Relaxed structures from a DFT study of one NH3 molecule in amorphous GeO2

They can include metastable forms, forms that only their symmetry keeps from distorting, and reference structures, such as a clean host or a free molecule. Many lattices were held, and may come from another functional. Learned potentials proposed many of the starting structures, and made any amorphous part.

A cell of the film with one added NH3 (36 Ge, 3 H, 1 N and 72 O atoms), relaxed in r2SCAN+rVV10:
112
Lattice="11.4426 -0.0676 -0.373 -0.0677 12.4195 0.459 -0.3731 0.459 12.6983" pbc="T T T"
O 5.993 0.111 -0.033
Ge 0.903 6.323 0.236
Ge 9.858 11.596 0.719
O 10.036 7.998 0.755
O 2.937 10.282 0.781
Ge 11.072 1.799 0.924
O 1.046 2.847 0.945
O 9.624 2.798 1.04
Ge 7.399 5.935 1.341
O 6.023 7.031 1.286
Ge 6.987 0.157 1.405
O 7.145 4.244 1.591
O 11.002 10.743 1.751
O 8.645 12.296 1.765
O 0.898 6.093 2
Ge 8.223 2.955 2.096
O 6.985 1.707 2.204
O 1.456 8.752 2.291
Ge 9.396 7.978 2.387
Ge 2.654 9.982 2.497
O 8.422 6.542 2.63
O 8.582 9.508 2.55
O -0.005 1.006 2.82
O 6.285 11.288 2.87
Ge 0.87 7.391 3.185
O 4.052 9.388 3.348
O 2.008 11.363 3.4
O 10.74 7.739 3.477
Ge 0.254 11.706 3.476
O 8.951 3.23 3.664
Ge 7.432 10.218 3.664
O 6.586 8.882 4.368
O 6.869 4.866 4.612
O 1.908 7.273 4.59
Ge 4.9 8.514 4.592
O 11.166 10.948 4.626
O 4.813 6.763 4.65
O 8.262 11.198 4.841
H 3.019 11.768 5.031
Ge 8.153 3.774 5.114
H 3.927 0.395 5.568
O 10.987 2.509 5.71
Ge 5.992 5.939 5.665
Ge 9.767 11.03 5.714
O 7.331 2.392 5.829
O 0.786 5.072 5.791
H 4.226 11.181 6.022
N 3.471 11.87 5.951
O 9.304 4.646 6.131
Ge 1.31 6.702 6.148
O 1.3 0.54 6.209
O 4.52 9.135 6.197
Ge 10.992 4.135 6.327
O 7.094 7.08 6.406
O -0.148 7.471 6.685
O 9.638 9.61 6.721
O 9.794 12.449 6.716
O 5.174 5.046 6.946
Ge -0.189 1.082 6.99
O 2.658 7.046 7.228
O 4.72 2.058 7.252
Ge 6.493 2.062 7.317
O 2.076 9.853 7.263
Ge 3.338 8.657 7.418
Ge 10.48 8.314 7.538
Ge 2.113 11.639 7.477
O 6.941 0.403 7.643
Ge 7.539 7.32 8.084
O 9.268 7.241 8.21
O 11.163 1.497 8.319
O 0.093 4.35 8.374
O 6.861 3.312 8.513
Ge 3.692 1.468 8.576
O 2.358 2.596 8.621
Ge 5.821 4.748 8.557
O 6.907 8.874 8.581
O 0.682 11.494 8.643
O 3.294 12.214 8.667
O 4.091 8.644 8.995
O 6.801 6.094 9.119
Ge 0.724 2.916 9.187
O 0.066 8.77 9.272
O 8.586 11.12 9.492
O 4.444 4.506 9.614
Ge 7.091 12.009 9.629
Ge 5.597 9.221 9.687
Ge 0.664 10.304 9.902
O 5.726 10.948 9.979
O 4.419 1.381 10.164
O 7.246 0.853 10.402
O 2.205 10.106 10.742
O 8.926 8.607 10.762
O 11.026 10.737 10.836
O 0.553 3.189 10.892
Ge 9.337 10.312 10.852
Ge 5.821 1.507 11.192
O 5.755 8.457 11.252
Ge 4.563 4.243 11.359
O 5.966 3.204 11.639
O 10.417 6.274 11.859
O 3.174 3.389 12.02
O 4.844 5.766 12.122
Ge 9.158 7.468 12.077
Ge 1.491 3.874 12.197
O 1.638 5.623 12.232
O 8.652 11.026 12.301
O 10.435 1.046 12.355
O 7.706 6.572 12.413
Ge 4.87 7.484 12.401
O 0.7 8.439 12.368
Ge 2.169 9.417 12.358
O 3.286 8.112 12.688

A cell of the film with one added NH3 (36 Ge, 3 H, 1 N and 72 O atoms), relaxed in r2SCAN+rVV10:
112
Lattice="11.4426 -0.0676 -0.373 -0.0677 12.4195 0.459 -0.3731 0.459 12.6983" pbc="T T T"
O 5.989 0.072 0.045
O 3.609 7.544 0.279
O 9.946 8.052 0.615
Ge 9.854 11.512 0.59
O 1.063 2.692 0.84
O 3.046 10.426 0.766
Ge 11.066 1.682 0.851
O 9.672 2.745 1.053
O 6.08 7.002 1.339
Ge 7.1 0.102 1.416
Ge 7.458 5.918 1.381
O 11.014 10.636 1.575
O 7.208 4.227 1.669
H 4.245 12.314 1.702
O 8.743 12.27 1.725
O 0.957 6.123 1.946
O 1.827 8.799 2.01
Ge 8.285 2.923 2.124
O 7.062 1.655 2.212
Ge 9.47 8.035 2.303
H 3.197 0.455 2.363
Ge 2.858 10.319 2.533
O 8.578 6.546 2.585
O 8.621 9.528 2.61
N 3.799 12.135 2.609
O 0.043 0.859 2.708
O 6.4 11.271 2.93
Ge 1.05 7.555 2.967
O 10.927 7.947 3.249
O 4.11 9.4 3.344
H 4.526 12.117 3.327
Ge 0.085 11.526 3.432
O 8.983 3.189 3.709
Ge 7.403 10.068 3.745
O 1.715 10.984 3.717
O 6.537 8.646 4.194
O 10.666 10.856 4.434
O 1.964 7.492 4.468
O 6.948 4.945 4.639
Ge 4.84 8.466 4.593
O 4.748 6.71 4.748
Ge 8.161 3.776 5.132
O 7.964 10.836 5.213
O 0.643 5.4 5.646
Ge 6.026 5.979 5.706
O 9.7 0.4 5.847
O 7.3 2.418 5.841
O -0.031 2.737 5.843
Ge 9.586 11.157 5.764
Ge 1.209 7.017 5.993
O 1.107 0.236 6.228
Ge 11.105 4.233 6.208
O 9.36 4.52 6.189
O 4.552 9.146 6.191
Ge 11.185 1.172 6.348
O 7.111 7.151 6.429
O -0.211 7.906 6.486
O 5.298 5.054 7.012
O 2.062 10.023 7.119
O 9.99 10.157 7.138
O 2.512 7.237 7.156
Ge 6.565 2.087 7.381
O 4.808 2.235 7.403
Ge 3.301 8.796 7.362
Ge 10.554 8.553 7.547
O 6.943 0.408 7.691
Ge 1.882 11.613 7.817
O 11.035 1.588 8.061
Ge 7.555 7.404 8.106
O 9.292 7.478 8.105
O 0.267 4.381 8.238
O 3.437 12.26 8.283
Ge 3.75 1.428 8.543
O 2.315 2.408 8.583
O 7.028 3.327 8.562
Ge 5.974 4.752 8.608
O 6.784 8.879 8.64
O 3.939 8.808 8.987
Ge 0.698 2.88 9.058
O 6.979 6.095 9.143
O 0.839 11.55 9.213
O 0.223 8.739 9.273
O 8.532 11.077 9.501
O 4.567 4.544 9.642
Ge 5.466 9.219 9.743
Ge 7.044 11.976 9.667
O 5.68 10.935 10.072
O 4.377 1.2 10.17
Ge 0.713 10.132 10.239
O 7.205 0.818 10.447
O 8.823 8.493 10.693
O 0.488 3.105 10.767
Ge 9.211 10.199 10.853
O 10.905 10.566 11.007
O 2.23 9.953 11.06
Ge 5.759 1.433 11.222
O 5.575 8.363 11.264
Ge 4.553 4.227 11.376
O 5.903 3.124 11.68
O 3.133 3.307 11.888
O 10.356 6.175 11.867
Ge 9.107 7.386 12.033
Ge 1.444 3.769 12.076
O 1.574 5.514 12.138
O 10.396 0.987 12.233
O 4.754 5.693 12.262
O 0.673 8.33 12.327
O 8.494 10.979 12.261
O 7.67 6.487 12.41
Ge 4.794 7.426 12.521
Ge 2.105 9.341 12.75
Ge 0.501 6.683 12.872

A cell of the film with one added NH3 (36 Ge, 3 H, 1 N and 72 O atoms), relaxed in r2SCAN+rVV10:
112
Lattice="11.4426 -0.0676 -0.373 -0.0677 12.4195 0.459 -0.3731 0.459 12.6983" pbc="T T T"
O 5.979 0.008 -0.037
Ge 0.892 6.33 0.297
O 10.019 7.998 0.743
Ge 9.814 11.568 0.711
Ge 11.02 1.781 0.832
O 0.978 2.819 0.778
O 2.967 10.285 0.909
O 9.584 2.794 0.99
O 6.067 7.013 1.281
Ge 6.968 0.091 1.408
Ge 7.43 5.91 1.359
O 7.115 4.229 1.61
O 11.016 10.745 1.693
O 8.64 12.284 1.796
Ge 8.179 2.906 2.043
O 6.923 1.678 2.131
O 0.854 6.081 2.051
Ge 9.433 7.971 2.398
O 1.479 8.718 2.381
O 8.474 6.517 2.628
O 8.607 9.497 2.566
Ge 2.647 9.982 2.616
O -0.014 1.02 2.728
O 6.303 11.238 2.906
Ge 0.888 7.349 3.283
O 4.073 9.34 3.363
O 1.998 11.396 3.426
Ge 0.261 11.723 3.42
O 10.754 7.778 3.518
O 8.875 3.151 3.636
Ge 7.434 10.147 3.692
O 6.59 8.773 4.322
O 6.858 4.928 4.564
O 1.989 7.198 4.626
O 11.122 10.985 4.553
Ge 4.893 8.565 4.673
O 4.828 6.81 4.841
Ge 8.021 3.703 5.046
O 8.222 11.029 4.968
O 0.335 5.247 5.334
O 11.054 2.515 5.448
H 2.639 4.3 5.508
O 7.135 2.35 5.725
Ge 6.165 6.059 5.692
Ge 9.799 10.965 5.705
Ge 10.88 4.164 6.04
O 9.143 4.431 6.191
Ge 1.484 6.447 6.164
O 4.577 9.28 6.236
O 1.255 0.467 6.281
N 2.687 4.851 6.368
O 7.343 7.107 6.437
Ge 11.161 1.095 6.457
H 3.667 5.103 6.572
O 9.766 12.427 6.667
O 9.934 9.592 6.766
O 0.029 7.215 6.87
O 5.392 5.139 6.999
H 2.385 4.243 7.137
O 2.07 10.072 7.088
Ge 6.494 2.068 7.315
O 2.697 7.249 7.263
O 4.738 2.273 7.376
Ge 3.318 8.854 7.385
Ge 10.694 8.234 7.574
O 6.89 0.402 7.652
Ge 1.907 11.668 7.769
O 0.252 4.384 8
O 11.043 1.621 8.147
Ge 7.666 7.368 8.15
O 9.386 7.339 8.335
O 3.401 12.288 8.424
O 7.037 3.304 8.469
Ge 3.699 1.504 8.565
O 2.312 2.578 8.58
Ge 6.029 4.747 8.602
O 6.851 8.859 8.577
Ge 0.65 2.998 9.021
O 3.98 8.969 9.003
O 0.694 11.559 9.034
O 6.997 6.089 9.176
O 0.284 8.738 9.304
O 8.589 11.145 9.512
O 4.584 4.511 9.575
Ge 7.087 12.032 9.646
Ge 5.558 9.252 9.693
O 5.775 10.949 10.089
O 4.348 1.282 10.172
Ge 0.659 10.219 10.151
O 7.205 0.902 10.392
O 0.424 3.41 10.691
O 8.82 8.581 10.783
O 2.223 10.147 10.941
Ge 9.228 10.282 10.897
O 10.933 10.621 10.999
Ge 5.751 1.446 11.212
O 5.686 8.361 11.193
Ge 4.531 4.231 11.324
O 5.872 3.139 11.679
O 3.061 3.386 11.795
O 10.433 6.291 11.85
Ge 1.405 3.923 12.056
Ge 9.141 7.442 12.085
O 4.773 5.722 12.153
O 10.341 1.022 12.279
O 1.628 5.647 12.26
O 8.528 11.021 12.325
O 7.721 6.498 12.421
Ge 4.863 7.443 12.426
O 0.73 8.443 12.444
Ge 2.21 9.403 12.532
O 3.307 8.079 12.818

A cell of the film with one added NH3 (36 Ge, 3 H, 1 N and 72 O atoms), relaxed in r2SCAN+rVV10:
112
Lattice="11.4426 -0.0676 -0.373 -0.0677 12.4195 0.459 -0.3731 0.459 12.6983" pbc="T T T"
O 3.475 7.477 0.366
Ge 9.785 11.573 0.577
O 5.824 12.363 0.614
O 0.893 2.858 0.714
O 9.962 7.949 0.735
Ge 10.943 1.8 0.772
O 9.529 2.825 1.015
O 3.116 10.288 0.96
Ge 7.34 5.887 1.429
O 5.996 7.014 1.364
Ge 6.99 0.045 1.526
O 11.062 10.78 1.492
O 7.069 4.206 1.712
O 8.637 12.234 1.723
O 0.896 6.054 1.911
Ge 8.171 2.907 2.136
O 1.565 8.753 2.132
O 6.972 1.635 2.243
Ge 9.379 7.951 2.391
O -0.07 1.021 2.648
O 8.603 9.49 2.604
Ge 2.673 10.055 2.643
O 8.437 6.496 2.656
Ge 0.906 7.402 3.038
O 6.438 11.283 3.181
Ge 0.171 11.717 3.308
O 10.8 7.731 3.377
O 1.909 11.407 3.428
O 3.945 9.419 3.609
O 8.921 3.15 3.703
Ge 7.461 10.012 3.837
O 6.491 8.609 4.126
O 10.86 10.867 4.279
O 1.914 7.418 4.476
O 6.899 4.821 4.725
O 4.763 6.627 4.743
Ge 4.851 8.39 4.663
Ge 8.178 3.714 5.175
O 8.253 10.398 5.344
O 0.782 5.229 5.513
O -0.15 2.593 5.703
Ge 6.038 5.941 5.749
Ge 9.886 10.899 5.743
O 7.44 2.352 6
Ge 11.161 4.109 6.041
Ge 1.203 6.868 5.999
O 9.439 4.522 6.126
O 1.194 0.262 6.153
O 11.134 7.441 6.198
Ge 11.18 1.051 6.276
O 4.661 8.918 6.327
O 9.699 12.568 6.282
O 7.18 7.125 6.366
O 2.178 10.061 6.862
O 10.721 10.02 6.977
O 5.348 5.138 7.151
O 2.47 7.197 7.179
Ge 3.257 8.766 7.359
Ge 6.614 2.107 7.516
O 4.868 2.348 7.569
Ge 10.665 8.319 7.665
Ge 1.995 11.597 7.674
O 6.823 0.399 7.828
O 11.031 1.518 7.979
Ge 7.451 7.596 8.035
O 8.941 8.46 7.999
O 0.38 4.253 8.056
O 3.56 12.271 8.121
H 9.846 5.855 8.344
Ge 3.801 1.358 8.551
O 2.349 2.314 8.614
O 7.146 3.374 8.645
O 6.348 8.812 8.585
Ge 6.142 4.833 8.695
N 10.581 6.479 8.688
Ge 0.718 2.78 8.975
H 0.009 6.013 8.988
O 7.29 6.14 9.055
O 3.638 8.998 9.052
O 1.085 11.598 9.165
O 0.476 8.729 9.272
O 8.411 11.014 9.486
H 10.409 6.636 9.685
O 4.76 4.744 9.773
Ge 5.204 9.224 9.819
Ge 6.947 11.923 9.775
O 4.332 1.074 10.206
Ge 0.812 10.193 10.163
O 5.594 10.883 10.244
O 7.131 0.742 10.576
O 0.393 3.189 10.635
O 8.808 8.477 10.752
Ge 9.226 10.191 10.793
O 10.91 10.611 10.823
O 5.345 8.209 11.236
O 2.252 10.084 11.155
Ge 5.65 1.309 11.344
Ge 4.53 4.199 11.429
O 3.021 3.33 11.723
O 5.787 3.015 11.773
O 10.319 6.237 11.789
Ge 1.353 3.831 11.958
O 1.499 5.586 12.002
Ge 9.035 7.392 12.112
O 10.237 1.087 12.181
O 8.556 10.929 12.245
O 0.62 8.392 12.356
O 4.629 5.596 12.454
O 7.612 6.468 12.473
Ge 4.658 7.344 12.59
Ge 2.088 9.348 12.746
Ge 0.463 6.718 12.845

A cell of the film with one added NH3 (36 Ge, 3 H, 1 N and 72 O atoms), relaxed in r2SCAN+rVV10:
112
Lattice="11.4426 -0.0676 -0.373 -0.0677 12.4195 0.459 -0.3731 0.459 12.6983" pbc="T T T"
Ge 0.936 6.253 0.224
O 3.552 7.407 0.231
O 5.889 12.383 0.548
Ge 9.8 11.567 0.552
Ge 10.931 1.8 0.741
O 0.85 2.899 0.719
O 10.049 7.957 0.791
O 3.223 10.195 0.897
O 9.507 2.799 0.993
Ge 7.391 5.86 1.436
O 5.997 6.915 1.377
O 11.132 10.792 1.4
Ge 7.022 0.038 1.48
O 7.078 4.182 1.703
O 8.679 12.2 1.747
O 1.007 6.084 1.998
Ge 8.179 2.891 2.142
O 1.589 8.78 2.199
O 7.008 1.595 2.271
Ge 9.439 7.918 2.438
O -0.014 1.019 2.592
O 8.667 9.462 2.628
Ge 2.784 10.018 2.593
O 8.473 6.475 2.676
O 6.406 11.213 3.041
Ge 0.975 7.437 3.129
Ge 0.304 11.728 3.183
O 2.045 11.442 3.288
O 10.838 7.691 3.454
O 4.094 9.415 3.538
O 8.966 3.195 3.681
Ge 7.499 10.066 3.791
O 11.02 10.89 4.186
O 6.628 8.675 4.335
O 1.975 7.569 4.573
O 6.922 4.871 4.704
Ge 4.941 8.485 4.73
O 4.823 6.735 4.812
Ge 8.222 3.786 5.143
O 8.294 10.739 5.19
Ge 9.938 11.189 5.524
O 9.898 0.443 5.563
O 0.857 5.377 5.558
O 0.149 2.752 5.694
Ge 6.026 5.91 5.801
O 7.5 2.424 5.972
O 9.519 4.543 6.102
Ge 1.327 6.974 6.105
O 1.273 0.258 6.164
O 4.693 9.118 6.349
Ge -0.175 4.29 6.444
Ge -0.112 1.264 6.58
O 7.253 6.859 6.602
O -0.185 7.559 6.758
O 10.694 10.344 6.85
O 5.113 4.991 6.991
O 2.144 9.987 7.144
O 2.638 7.214 7.242
O 4.914 2.235 7.483
Ge 6.676 2.154 7.481
Ge 10.672 8.716 7.488
Ge 3.397 8.789 7.474
O 7.07 0.477 7.779
Ge 1.979 11.613 7.775
O 11.069 1.637 7.904
H 9.316 5.422 7.885
O 9.064 8.341 7.908
O 0.368 4.386 8.129
O 3.553 12.225 8.238
Ge 7.649 7.294 8.279
Ge 3.826 1.375 8.55
O 2.35 2.301 8.504
O 7.03 3.524 8.567
Ge 5.736 4.779 8.623
N 9.032 5.849 8.78
O 6.796 8.784 8.758
Ge 0.769 2.871 8.957
O 3.936 8.826 9.126
O 6.45 6.246 9.241
H 9.865 6.225 9.237
O 0.973 11.649 9.209
O 0.27 8.81 9.292
H 8.64 5.101 9.358
O 8.574 11.053 9.502
O 4.378 4.307 9.64
Ge 7.091 11.964 9.712
Ge 5.509 9.19 9.828
O 5.719 10.93 10.081
O 4.347 1.13 10.211
Ge 0.757 10.233 10.208
O 7.201 0.794 10.513
O 0.502 3.175 10.647
O 8.91 8.439 10.785
Ge 9.26 10.167 10.841
O 2.278 10.045 11.045
O 10.941 10.612 10.978
Ge 5.719 1.339 11.289
Ge 4.495 4.133 11.391
O 5.554 8.489 11.436
O 5.843 3.043 11.726
O 10.415 6.202 11.894
O 3.062 3.29 11.974
Ge 1.394 3.832 12.011
O 10.212 1.098 12.143
O 1.595 5.577 12.08
O 4.832 5.661 12.126
Ge 9.15 7.383 12.173
O 8.529 10.912 12.263
O 0.693 8.383 12.397
O 7.706 6.477 12.504
Ge 4.789 7.359 12.521
Ge 2.206 9.302 12.637

A cell of the film (36 Ge and 72 O atoms), relaxed in r2SCAN+rVV10:
108
Lattice="11.4426 -0.0676 -0.373 -0.0677 12.4195 0.459 -0.3731 0.459 12.6983" pbc="T T T"
O 5.959 0.04 -0.003
O 10.007 7.969 0.699
Ge 9.802 11.531 0.746
O 3.031 10.287 0.827
Ge 11.024 1.734 0.897
O 0.985 2.78 0.864
O 9.588 2.748 1.042
O 6.057 7.003 1.31
Ge 6.956 0.1 1.433
Ge 7.408 5.883 1.368
O 7.124 4.202 1.64
O 10.999 10.687 1.722
O 8.623 12.253 1.818
O 0.892 6.068 1.963
Ge 8.197 2.896 2.113
O 6.953 1.657 2.221
O 1.56 8.72 2.15
Ge 9.403 7.965 2.347
O 8.577 9.484 2.536
Ge 2.705 9.992 2.538
O 8.478 6.499 2.615
O -0.025 0.951 2.79
O 6.258 11.218 2.878
Ge 0.905 7.414 3.094
O 4.085 9.308 3.33
O 10.787 7.783 3.392
O 1.994 11.322 3.426
Ge 0.254 11.652 3.452
O 8.942 3.191 3.672
Ge 7.403 10.143 3.66
O 6.596 8.763 4.318
O 1.92 7.423 4.527
Ge 4.9 8.495 4.625
O 11.096 10.881 4.568
O 6.89 4.883 4.651
O 4.79 6.743 4.736
O 8.188 11.086 4.895
Ge 8.163 3.769 5.118
O 0.741 5.291 5.686
Ge 6.011 5.947 5.716
Ge 9.742 11.086 5.676
O 7.382 2.385 5.861
O -0.151 2.71 5.856
O 9.834 0.239 5.975
O 9.355 4.591 6.13
Ge 1.263 6.91 6.081
O 1.272 0.379 6.231
Ge 11.079 4.215 6.222
O 4.572 9.169 6.21
O 7.138 7.081 6.439
O -0.196 7.712 6.586
Ge -0.192 1.218 6.768
O 5.222 5.067 7.018
O 9.754 9.893 6.953
O 2.093 10.026 7.111
O 2.577 7.22 7.205
Ge 6.575 2.074 7.367
O 4.813 2.197 7.356
Ge 3.331 8.8 7.381
Ge 10.493 8.433 7.559
O 6.97 0.401 7.684
Ge 1.926 11.634 7.777
O 11.09 1.59 8.1
Ge 7.543 7.347 8.121
O 9.28 7.352 8.207
O 0.219 4.389 8.26
O 3.434 12.233 8.41
Ge 3.755 1.456 8.541
O 6.996 3.338 8.538
O 2.34 2.47 8.566
Ge 5.904 4.732 8.606
O 6.831 8.87 8.608
O 3.983 8.814 8.999
O 0.71 11.53 9.036
Ge 0.723 2.91 9.081
O 6.871 6.094 9.168
O 0.165 8.742 9.268
O 4.507 4.478 9.639
O 8.576 11.104 9.551
Ge 5.528 9.233 9.717
Ge 7.082 11.999 9.67
Ge 0.645 10.184 10.147
O 5.723 10.944 10.058
O 4.378 1.257 10.167
O 7.216 0.847 10.438
O 0.516 3.133 10.79
O 8.829 8.544 10.759
O 2.214 10.057 10.914
Ge 9.235 10.245 10.924
O 10.939 10.598 11.011
Ge 5.762 1.439 11.223
O 5.642 8.394 11.247
Ge 4.542 4.202 11.383
O 5.911 3.13 11.685
O 10.384 6.221 11.822
O 3.125 3.325 11.952
Ge 1.439 3.801 12.121
Ge 9.113 7.395 12.06
O 1.591 5.549 12.169
O 4.797 5.703 12.197
O 10.355 0.979 12.338
O 0.711 8.362 12.325
O 7.681 6.481 12.42
O 8.534 10.973 12.356
Ge 4.839 7.427 12.46
Ge 2.175 9.351 12.533
O 3.261 8.016 12.846
Ge 0.505 6.713 12.891

A cell of the film with one added NH3 (36 Ge, 3 H, 1 N and 72 O atoms), relaxed in r2SCAN+rVV10:
112
Lattice="11.9924 -0.0531 -0.4534 -0.0619 13.0124 -0.0189 -0.4539 0.0146 11.75" pbc="T T T"
Ge 10.606 12.705 -0.371
O 10.216 2.92 -0.335
Ge 7.801 6.162 -0.226
Ge 1.202 11.472 0.122
O 6.111 6.32 0.245
H 3.739 5.025 0.325
O 6.066 2.411 0.392
Ge 11.76 3.304 0.414
O 9.108 12.549 0.499
O 11.719 0.754 0.629
O 11.657 5.079 0.619
O 4.64 12.864 0.55
Ge 8.314 11.03 0.896
O 8.776 5.463 1.031
O 4.628 10.047 0.955
Ge 5.217 11.564 1.585
Ge 10.388 5.734 1.666
O 9.55 10.096 1.723
O 4.14 4.17 1.845
Ge 5.554 3.07 1.918
O 6.939 11.46 1.899
O 1.282 11.72 1.864
O 10.565 7.448 1.98
O 2.511 1.177 2.135
Ge 0.929 0.383 2.303
O 0.015 2.801 2.539
O 6.862 4.093 2.468
Ge 9.528 8.659 2.722
O 7.812 8.299 2.877
O 5.137 1.814 3.091
O 4.423 12.045 3.076
Ge 3.815 0.665 3.237
O 10.483 4.87 3.207
Ge 3.689 4.751 3.449
Ge 11.183 3.282 3.541
O 3.094 6.399 3.493
O 5.238 8.132 3.887
O 0.365 0.465 3.958
O 2.566 3.544 4.024
O 9.864 2.246 4.079
Ge 6.751 4.621 4.152
Ge 6.913 7.83 4.317
O 10.204 9.041 4.29
O 5.049 4.666 4.547
O 7.462 6.163 4.567
Ge 3.804 7.494 4.694
O 1.484 11.153 4.804
O 3.1 0.608 4.856
O 7.425 3.292 5.022
O 2.519 8.605 5.12
Ge 1.458 12.864 5.126
O 0.215 3.23 5.418
Ge 9.045 2.863 5.497
Ge 1.886 3.673 5.628
O 11.723 6.866 5.582
O 7.314 8.809 5.72
Ge 10.914 8.42 5.755
Ge 1.761 9.918 6.01
O 9.929 4.255 6.135
O 2.043 5.356 6.061
O 4.422 6.722 6.149
O 0.988 0.361 6.728
O 0.202 9.547 6.726
O 8.657 1.751 6.798
O 2.631 2.758 6.906
O 9.748 8.241 7.045
Ge 0.985 6.292 7.089
Ge 8.004 8.33 7.265
O 2.61 10.757 7.284
O 5.878 1.466 7.351
O 7.048 4.095 7.533
O 7.154 6.862 7.736
Ge 3.912 7.293 7.721
O 4.627 8.901 7.693
Ge 2.003 1.357 7.757
Ge 7.31 2.369 7.775
Ge 10.57 4.5 7.757
O 5.305 11.649 7.81
O 2.12 7.408 7.859
Ge 4.064 10.462 8.215
Ge 5.069 0.282 8.349
O 0.198 5.226 8.255
O 3.332 0.421 8.379
Ge 7.705 5.396 8.505
O 9.459 5.558 8.599
O 7.716 9.415 8.613
O 10.619 3.002 8.653
O 4.523 6.296 9.007
O 1.058 1.896 9.114
O 7.862 2.25 9.44
Ge 9.569 2.226 9.814
O 10.082 0.553 9.877
O 3.77 10.704 9.92
O 5.629 0.597 9.983
O 7.17 5.106 10.138
Ge 7.149 8.946 10.22
O 5.485 8.459 10.323
H 3.574 4.507 10.546
Ge 4.529 6.908 10.714
Ge 1.53 1.649 10.786
H 2.351 5.59 10.801
O 3.227 2.123 10.883
O 8.127 7.673 10.976
O 11.025 11.241 11.028
N 3.297 5.33 11.087
O 3.124 7.93 11.106
O 7.318 10.443 11.105
O 1.356 12.943 11.06
Ge 3.269 9.663 11.249
Ge 4.665 1.204 11.295
O 1.556 10.041 11.426
O 0.725 2.957 11.664

A cell of the film with one added NH3 (36 Ge, 3 H, 1 N and 72 O atoms), relaxed in r2SCAN+rVV10:
112
Lattice="11.9924 -0.0531 -0.4534 -0.0619 13.0124 -0.0189 -0.4539 0.0146 11.75" pbc="T T T"
O 10.146 2.875 -0.327
Ge 7.906 6.164 -0.306
Ge 10.531 12.698 -0.284
O 6.187 6.4 0.084
Ge 1.113 11.446 0.112
O 6.001 2.438 0.37
Ge 11.708 3.255 0.409
O 4.652 12.86 0.537
O 11.732 0.739 0.619
O 11.596 5.04 0.565
O 9.129 12.608 0.754
O 4.435 10.09 1.01
Ge 8.371 11.039 0.981
O 8.752 5.527 1.059
Ge 5.168 11.568 1.592
Ge 10.393 5.715 1.667
O 4.02 4.215 1.805
O 9.579 10.093 1.824
O 1.275 11.686 1.848
Ge 5.44 3.144 1.858
O 6.878 11.273 1.852
O 10.606 7.433 1.951
O 2.5 1.159 2.132
Ge 0.931 0.353 2.3
O 6.766 4.16 2.402
O -0.013 2.802 2.543
Ge 9.564 8.608 2.742
O 7.855 8.218 2.875
O 5.084 1.887 3.065
O 4.461 12.095 3.104
O 10.465 4.865 3.207
Ge 3.808 0.702 3.252
Ge 3.613 4.769 3.427
O 3.038 6.426 3.541
Ge 11.18 3.282 3.563
O 0.352 0.436 3.945
O 5.262 8.066 3.864
O 9.857 2.204 4.024
O 2.473 3.644 4.111
Ge 6.695 4.601 4.111
Ge 6.929 7.766 4.306
O 10.255 8.976 4.301
O 5 4.715 4.511
O 7.461 6.104 4.598
Ge 3.834 7.462 4.722
O 1.484 11.153 4.829
O 3.09 0.613 4.865
O 7.352 3.223 4.924
O 2.631 8.657 5.139
Ge 1.448 12.871 5.129
Ge 8.962 2.771 5.415
O 0.185 3.282 5.453
Ge 1.827 3.837 5.739
Ge 10.974 8.346 5.747
O 7.339 8.777 5.69
Ge 1.799 9.915 6.019
O 9.839 4.147 6.085
O -0.256 6.831 6.149
O 4.55 6.76 6.182
O 2.054 5.48 6.26
O 0.946 0.366 6.714
O 8.542 1.67 6.719
O 0.255 9.483 6.741
O 2.585 2.786 6.913
O 9.796 8.278 7.05
Ge 8.055 8.357 7.23
O 5.775 1.545 7.337
O 2.624 10.732 7.317
Ge 0.928 6.343 7.397
O 7.124 4.121 7.477
Ge 1.945 1.386 7.739
Ge 7.261 2.373 7.727
Ge 10.605 4.296 7.659
Ge 3.995 7.31 7.741
O 7.247 6.911 7.833
O 4.725 8.919 7.816
O 5.295 11.69 7.839
O 2.255 7.46 7.92
O 0.289 4.81 8.111
Ge 4.082 10.48 8.247
Ge 5.005 0.332 8.334
O 3.27 0.422 8.342
Ge 7.847 5.388 8.448
O 9.611 5.531 8.453
O 7.842 9.507 8.539
O 10.473 2.844 8.609
H 11.002 7.076 8.662
N 0.01 7.331 9.024
H 0.146 8.342 8.951
O 0.965 1.833 9.103
O 4.634 6.404 9.122
O 7.758 2.218 9.405
Ge 9.447 2.16 9.839
O 9.896 0.472 9.945
H 0.493 7.02 9.87
O 3.695 10.733 9.939
O 5.573 0.606 9.97
O 7.408 5.055 10.106
Ge 7.426 9.088 10.188
O 5.71 8.824 10.404
Ge 4.828 7.311 10.624
Ge 1.465 1.606 10.766
O 3.15 2.075 10.872
O 8.245 7.672 10.871
O 1.297 12.885 11.032
O 3.258 7.966 11.065
O 7.771 10.549 11.061
O 10.924 11.218 11.089
Ge 4.615 1.222 11.28
Ge 3.157 9.72 11.264
O 1.42 9.982 11.359
O 0.64 2.903 11.629
